| formula | symmetry | system | functional | remark | result |
|---|---|---|---|---|---|
| La₂GeI₂ | #166 | substitutional Zr on the La site | r²SCAN+rVV10 with HSE06 band edges | - | (0/1+) CTL above the VBM 0.69 eV; (0/1+) CTL below the CBM 0.02 eV |
| zirconium triselenide | #11 | substitutional F on the Se site, 2e site (0.74, 0.25, 0.45) | DD-RSH-CAM | further charges may be stable | (0/1+) CTL above the VBM 1.06 eV; (0/1+) CTL below the CBM 0.04 eV |
| inverse spinel magnesium gallate | #91 | Mg vacancy | HSE06 | - | (2−/1−) CTL above the VBM 1.70 eV; (2−/1−) CTL below the CBM 3.06 eV |
| α-quartz silica | - | F–F defect pair (F_{O}–F_{O}) | PBE0 | - | (0/2+) CTL above the VBM 3.77 eV; (2−/0) CTL above the VBM 7.50 eV |
| rutile GeO2 | P42/mnm | Sb on Ge's site next to a vacancy of Ge | r2SCAN | - | (3−/2−) CTL above the VBM 1.06 eV |
| altaite (lead telluride) | - | substitutional I on the Te site | HSE06 | further charges may be stable | (0/1+) CTL above the VBM 1.15 eV; (0/1+) CTL below the CBM 0.00 eV |
| SrAl₂GeO₆ | #15 | substitutional Mg on the Al site | HSE06 | - | (1−/1+) CTL above the VBM 1.07 eV; (1−/1+) CTL below the CBM 4.54 eV |
| Cd₃BeTe₄ | #121 | substitutional Dy on the Cd site, Wyckoff position 2a (0, 0, 0) | HSE06 | 4f levels left out | (0/1+) CTL above the VBM 2.05 eV; (0/1+) CTL below the CBM 0.02 eV |
| Tb₃Cu₃Sb₄ | #220 | Cu-on-Tb antisite | r²SCAN with HSE06 band edges | further charges may be stable; 4f levels left out | (1−/0) CTL above the VBM 0.01 eV; (1−/0) CTL below the CBM 0.56 eV; (2−/1−) CTL above the VBM 0.05 eV; (2−/1−) CTL below the CBM 0.52 eV |
| Li4SeO5 | C2/c | Zn on Li's site, site 8f at 0.2 0.34 0.15 | DD-RSH-CAM | - | (1−/1+) CTL above the VBM 5.38 eV; (1−/1+) CTL below the CBM 2.11 eV |
| romarchite (tin monoxide) | - | vacancy–Na defect pair (V_{O}–Na_{Sn}) | r2SCAN | at or just beyond a band edge in HSE06 | (1−/1+) CTL above the VBM 0.38 eV |
| CdZn₃Se₄ | #38 | H at an interstitial site | HSE06 | - | (1−/1+) CTL above the VBM 1.52 eV; (1−/1+) CTL below the CBM 0.51 eV |
| HZO | #7 | Ti–Mg defect pair (Ti_{Hf}–Mg_{Hf}), long-range-ordered alloy | HSE06 | the host may rearrange around Mg_Hf–Ti_Hf(+2); the host may rearrange around Mg_Hf–Ti_Hf(+1) | (1+/2+) CTL above the VBM 0.47 eV; (1+/2+) CTL below the CBM 5.11 eV |
| Tb₃WO₆(BO₃) | #173 | W-on-Tb antisite | DD-RSH-CAM | 4f levels left out | (2+/3+) CTL above the VBM 3.42 eV; (2+/3+) CTL below the CBM 2.77 eV; (1+/2+) CTL above the VBM 4.37 eV; (1+/2+) CTL below the CBM 1.81 eV; (0/1+) CTL above the VBM 4.50 eV; (0/1+) CTL below the CBM 1.69 eV |
| BaHI₃O₉ | #14 | native Ba interstitial | HSE06 | further charges may be stable | (0/2+) CTL above the VBM 2.69 eV; (0/2+) CTL below the CBM 2.05 eV |
| Be₂PN₃ | #36 | native N interstitial | HSE06 | - | (1+/2+) CTL above the VBM 1.58 eV; (1+/2+) CTL below the CBM 4.74 eV; (0/1+) CTL above the VBM 1.80 eV; (0/1+) CTL below the CBM 4.53 eV; (1−/0) CTL above the VBM 2.44 eV; (1−/0) CTL below the CBM 3.89 eV |